DFT results

Compound, System, Theory, Remark, Result
amorphous InGaO_x (In/Ga = 1/2), "Ga atom (neighbours O at 1.89, 1.91 and 2.02 Å; H at 1.79 Å; nearest metal In at 2.79 Å; 1.54 Å from the defect) at an O vacancy holding one H (charge -1; as H on metal; the missing O was bonded to 2 In and 1 Ga; nearest metals Ga at 1.5 Å, In at 2.0 Å, In at 2.4 Å, Ga at 3.0 Å and Ga at 3.4 Å)", r2SCAN, "such values missed their lab check; a learned potential made the glass; metals trap two of the electrons, and in HSE06 such forms are almost never as stable as charge +1", ⁷¹Ga quadrupolar coupling constant C_Q 13.6 MHz; quadrupolar asymmetry parameter ηQ 0.55
underdense amorphous InGaZnO4 of density 5.24 g/cm³, "Ga atom (bonded to 4 O; 2.77 Å from the defect) at an O vacancy holding one H (charge -1; as H on metal; the missing O was bonded to 2 Ga and 1 Zn; nearest metals Ga at 1.8 Å, Zn at 2.0 Å, Ga at 2.8 Å, Zn at 3.1 Å and Zn at 3.6 Å)", r2SCAN, "such values missed their lab check; a learned potential made the glass; it may ionize in a larger cell; metals trap two of the electrons, and in HSE06 such forms are almost never as stable as charge +1", ⁷¹Ga quadrupolar coupling constant C_Q 30.8 MHz; quadrupolar asymmetry parameter ηQ 0.74
amorphous InGaO_x (In/Ga = 3/1), "Ga atom (bonded to 5 O; 3.26 Å from the defect) at an O vacancy holding one H (charge +1; as H on metal; the missing O was bonded to 1 In and 2 Ga; nearest metals Ga at 2.1 Å, In at 2.3 Å, Ga at 2.7 Å, Ga at 3.3 Å and In at 3.5 Å)", HSE06 on r2SCAN geometries, such values missed their lab check; a learned potential made the glass, ⁷¹Ga quadrupolar coupling constant C_Q 9.6 MHz
a-In–Ga–Zn–O with cation ratio In:Ga:Zn = 2:2:1, "Ga atom (bonded to 6 O at 1.95 to 2.05 Å), quenched, defect-free, sample ID 7", r2SCAN, "such values missed their lab check; a learned potential made the glass; the sign means little, as η is near 1", ⁷¹Ga quadrupolar coupling constant C_Q -5.1 MHz; quadrupolar asymmetry parameter ηQ 0.95
amorphous Ga2O3, "Ga atom (bonded to 4 O at 1.78 to 1.87 Å), defect-free, quenched sample 4", r2SCAN, such values missed their lab check; a learned potential made the glass, ⁷¹Ga quadrupolar coupling constant C_Q -19.1 MHz; quadrupolar asymmetry parameter ηQ 0.37
amorphous Ga-Zn oxide (Ga:Zn = 1:2), "Ga atom (bonded to 4 O at 1.84 to 1.86 Å), defect-free, quenched sample 1", r2SCAN with semicore states, such values missed their lab check; a learned potential made the glass, ⁷¹Ga quadrupolar coupling constant C_Q 10.4 MHz
amorphous In-Ga-Zn oxide (In:Ga:Zn = 1:1:2), "Ga atom (bonded to 4 O at 1.86 to 1.94 Å), defect-free, quenched sample 3", HSE06 on r2SCAN geometries, such values missed their lab check; a learned potential made the glass, ⁷¹Ga quadrupolar coupling constant C_Q -16.2 MHz
amorphous InGaO_x (In/Ga = 1/5), "Ga atom (bonded to 5 O at 1.87 to 2.07 Å), quenched, defect-free, sample ID 1", LAK on r2SCAN geometries, such values missed their lab check; a learned potential made the glass, ⁷¹Ga quadrupolar coupling constant C_Q 12.3 MHz
amorphous In-Ga-Zn oxide (In:Ga:Zn = 1:4:1), "Ga atom (bonded to 4 O; to 5 O without the defect; 3.68 Å from the defect) at interstitial H (charge -1; as H on metal; nearest metals Ga at 1.6 Å, Ga at 2.9 Å, Ga at 3.1 Å, In at 3.2 Å and In at 3.2 Å)", LAK on r2SCAN geometries, "such values missed their lab check; a learned potential made the glass; usually not the lowest form at this charge; includes a lasting rearrangement of the glass; the sign means little, as η is near 1", ⁷¹Ga quadrupolar coupling constant C_Q -20.9 MHz
a-In–Ga–Zn–O with cation ratio In:Ga:Zn = 2:1:1, "Ga atom (with a share of the trapped electrons; neighbours O at 1.82, 1.90 and 1.95 Å; nearest metal In at 2.71 Å; 1.67 Å from the defect) at an O vacancy (charge 0; the missing O was bonded to 1 In and 2 Ga; nearest metals In at 1.5 Å, Ga at 1.7 Å, Ga at 2.8 Å, Zn at 3.2 Å and Zn at 3.3 Å)", LAK on r2SCAN geometries, such values missed their lab check; a learned potential made the glass, ⁷¹Ga quadrupolar coupling constant C_Q -16.4 MHz; quadrupolar asymmetry parameter ηQ 0.85
a-In–Ga–Zn–O with cation ratio In:Ga:Zn = 4:2:3, "Ga atom (bonded to 5 O at 1.87 to 1.99 Å), quenched, defect-free, sample ID 6", LAK on r2SCAN geometries, such values missed their lab check; a learned potential made the glass, ⁷¹Ga quadrupolar coupling constant C_Q 14.3 MHz
amorphous Ga-Zn oxide (Ga:Zn = 5:1), "Ga atom (bonded to 4 O; 3.77 Å from the defect) at interstitial H (charge +1; as a hydroxyl; nearest metals Zn at 2.4 Å, Ga at 2.6 Å, Ga at 2.6 Å, Zn at 2.8 Å and Zn at 2.8 Å)", LAK on r2SCAN geometries, such values missed their lab check; a learned potential made the glass, ⁷¹Ga quadrupolar coupling constant C_Q 26.0 MHz
a-In–Ga–Zn–O with cation ratio In:Ga:Zn = 3:1:1, "Ga atom (bonded to 5 O at 1.88 to 2.01 Å), quenched, defect-free, sample ID 3", r2SCAN with semicore states, such values missed their lab check; a learned potential made the glass, ⁷¹Ga quadrupolar coupling constant C_Q -12.6 MHz
amorphous In-Ga oxide (In:Ga = 1:1), "Ga atom (bonded to 4 O at 1.80 to 1.90 Å), defect-free, quenched sample 4", r2SCAN with semicore states, such values missed their lab check; a learned potential made the glass, ⁷¹Ga quadrupolar coupling constant C_Q 23.9 MHz
a-In–Ga–Zn–O with cation ratio In:Ga:Zn = 1:3:2, "Ga atom (bonded to 4 O; 3.94 Å from the defect) at an O vacancy holding one H (charge -1; as H on metal; the missing O was bonded to 2 In, 1 Ga and 1 Zn; nearest metals In at 2.0 Å, In at 2.2 Å, Ga at 2.2 Å, Zn at 2.3 Å and Ga at 3.5 Å)", HSE06 on r2SCAN geometries, "such values missed their lab check; a learned potential made the glass; metals trap two of the electrons, and in HSE06 such forms are almost never as stable as charge +1", ⁷¹Ga quadrupolar coupling constant C_Q 11.3 MHz
a-In–Ga–Zn–O with cation ratio In:Ga:Zn = 3:1:2, "Ga atom (bonded to 4 O; 3.26 Å from the defect) at interstitial H (charge -1; as H on metal; nearest metals Zn at 1.8 Å, In at 1.9 Å, In at 2.8 Å, Zn at 3.1 Å and Ga at 3.3 Å)", r2SCAN, "such values missed their lab check; a learned potential made the glass; usually not the lowest form at this charge; the sign means little, as η is near 1", ⁷¹Ga quadrupolar coupling constant C_Q 13.9 MHz; quadrupolar asymmetry parameter ηQ 0.92